First-principles data

K2NiF4-type K₂ZnF₄
functional: DFT (r2SCAN)
strongest infrared line wavenumber: 196 1/cm
integrated intensity of the strongest infrared absorption band: 380 km/mol
ΣI_IR: 1264 km/mol
maximum polar LO phonon wavenumber: 478 1/cm

La3AlTe6 (Cmc21)
functional: r2SCAN+rVV10 and r2SCAN
strongest infrared line wavenumber: 314 1/cm
integrated intensity of the strongest infrared absorption band: 392 km/mol
ΣI_IR: 2483 km/mol
maximum polar LO phonon wavenumber: 326 1/cm

GaNbO4 (C2/m)
functional: DFT (r2SCAN)
strongest infrared line wavenumber: 487 1/cm
integrated intensity of the strongest infrared absorption band: 1801 km/mol
ΣI_IR: 7375 km/mol
maximum polar LO phonon wavenumber: 1018 1/cm

NaBe4SbO7 (P63mc)
functional: DFT (r2SCAN)
strongest infrared line wavenumber: 729 1/cm
integrated intensity of the strongest infrared absorption band: 4361 km/mol
ΣI_IR: 10331 km/mol
maximum polar LO phonon wavenumber: 1005 1/cm

tetragonal K₄CdV₅O₁₅Cl (P4)
functional: DFT (r2SCAN)
strongest infrared line wavenumber: 699 1/cm
integrated intensity of the strongest infrared absorption band: 8523 km/mol
ΣI_IR: 23280 km/mol
maximum polar LO phonon wavenumber: 1050 1/cm

monoclinic C₄H₆BCrF₅N₂ (C2/c)
functional: r2SCAN+rVV10 and HSE06
strongest infrared line wavenumber: 1119 1/cm
integrated intensity of the strongest infrared absorption band: 650 km/mol
ΣI_IR: 3363 km/mol
maximum polar LO phonon wavenumber: 3143 1/cm

briartite (Cu₂FeGeS₄)
functional: r2SCAN and PBEsol+U
strongest infrared line wavenumber: 356 1/cm
integrated intensity of the strongest infrared absorption band: 505 km/mol
ΣI_IR: 1274 km/mol
maximum polar LO phonon wavenumber: 370 1/cm

orthorhombic InOBr (Pmmn)
functional: r2SCAN+rVV10 and r2SCAN
strongest infrared line wavenumber: 484 1/cm
integrated intensity of the strongest infrared absorption band: 511 km/mol
ΣI_IR: 1210 km/mol
maximum polar LO phonon wavenumber: 592 1/cm